First-principles data

Within r²SCAN, with a whole hole, Y4MgS7 (space group Cm) (element: S, hole: whole) is found to have a S K-edge energy at the first inflection point (full core hole) of 2470.8 eV, an energy of the first absorption maximum at the sulfur K edge in the full-core-hole (FCH) approximation of 2476.1 eV, a full-core-hole (FCH) S 1s photoabsorption cross section at the lowest-energy peak of 0.127 Mb and a position of the sulfur K-edge absorption maximum in the full core-hole (FCH) approximation of 2476.1 eV.
YSI (space group Pmmn, no. 59) (element: S, hole: whole) was studied in r²SCAN, with a whole hole, where its S K-edge energy at the first inflection point (full core hole) equals 2470.6 eV, its energy of the first absorption maximum at the sulfur K edge in the full-core-hole (FCH) approximation equals 2473.8 eV, its full-core-hole (FCH) S 1s photoabsorption cross section at the lowest-energy peak equals 0.126 Mb and its position of the sulfur K-edge absorption maximum in the full core-hole (FCH) approximation equals 2475.9 eV.
Ag2GaBS4 (space group I-4, no. 82) (element: S, hole: whole) was studied in r²SCAN, with a whole hole, where its S K-edge energy at the first inflection point (full core hole) equals 2471.8 eV, its energy of the first absorption maximum at the sulfur K edge in the full-core-hole (FCH) approximation equals 2474.0 eV, its full-core-hole (FCH) S 1s photoabsorption cross section at the lowest-energy peak equals 0.150 Mb and its position of the sulfur K-edge absorption maximum in the full core-hole (FCH) approximation equals 2474.0 eV.
Within r²SCAN, with a whole hole, CsPO2S (space group P-1, no. 2) (element: S, hole: whole) is found to have a S K-edge energy at the first inflection point (full core hole) of 2471.9 eV, an energy of the first absorption maximum at the sulfur K edge in the full-core-hole (FCH) approximation of 2472.4 eV, a full-core-hole (FCH) S 1s photoabsorption cross section at the lowest-energy peak of 0.195 Mb and a position of the sulfur K-edge absorption maximum in the full core-hole (FCH) approximation of 2472.4 eV.